* the gas-phase dissociative electron attachment e⁻ + ZnEt(SMe) → ZnEt⁻ + SMe: PBE0-D3(BJ)//ωB97X-D3(BJ) (remark: not checked against measurements) thermochemical onset at 0 K 2.54 eV
* gas-phase dissociative electron attachment e⁻ + ZnMe(OEt) → ZnMe⁻ + OEt: r2SCAN-D4//ωB97X-D3(BJ) (remark: not checked against measurements; a structure keeps a stray imaginary mode) thermochemical onset at 0 K 2.80 eV
* reaction NiCl₂(AsH₃)(g) + e⁻ → NiCl₂(g) + AsH₃⁺(g) + 2e⁻: ωB97M-V//ωB97X-D3(BJ) (remark: not checked against measurements) thermochemical onset at 0 K 10.32 eV
* the gas-phase dissociative electron attachment e⁻ + CF3CF=CH2 → CF3CFCH + H⁻, parent molecule: 2,3,3,3-tetrafluoropropene: r2SCAN-D4//ωB97X-D3(BJ) (remark: not checked against measurements) thermochemical onset at 0 K 4.04 eV
* reaction PO₂(OH)(g) + e⁻ → PO₂(g) + OH⁺(g) + 2e⁻: r2SCAN-D4//ωB97X-D3(BJ) (remark: not checked against measurements) thermochemical onset at 0 K 17.33 eV
* gas-phase dissociative ionization e⁻ + Sn(vinyl)2 → Sn(vinyl)⁺ + C2H3 + 2 e⁻: CCSD(T)//ωB97X-D3(BJ) (remark: not checked against measurements) thermochemical onset at 0 K 9.55 eV
* the gas-phase dissociative ionization e⁻ + GaMeEt → GaEt⁺ + CH3 + 2 e⁻: r2SCAN-D4//ωB97X-D3(BJ) (remark: not checked against measurements) thermochemical onset at 0 K 8.74 eV
* reaction W(CF₃)F₅(g) + e⁻ → WF₅(g) + CF₃⁺(g) + 2e⁻: PBE0-D3(BJ)//ωB97X-D3(BJ) (remark: not checked against measurements) thermochemical onset at 0 K 10.76 eV
* gas-phase dissociative ionization e⁻ + WO2(NMe2) → WO(NMe2) + O⁺ + 2 e⁻: CCSD(T)//ωB97X-D3(BJ) (remark: not checked against measurements; a large triples correction) thermochemical onset at 0 K 21.06 eV
* gas-phase dissociative ionization e⁻ + In(NEtMe)2 → In(NEtMe) + NEtMe⁺ (rearranged) + 2 e⁻: r2SCAN-D4//ωB97X-D3(BJ) (remark: not checked against measurements) thermochemical onset at 0 K 6.04 eV
* O⁻ + PCl₂⁺ ion-pair channel of gas-phase POCl₂ under electron impact: PBE0-D3(BJ)//ωB97X-D3(BJ) (remark: not checked against measurements) thermochemical onset at 0 K 12.10 eV
* gas-phase dissociative ionization e⁻ + TeMe(NHMe) → Te(NHMe)⁺ + CH3 + 2 e⁻: r2SCAN-D4//ωB97X-D3(BJ) (remark: not checked against measurements; a ground state's spin is unsure) thermochemical onset at 0 K 9.63 eV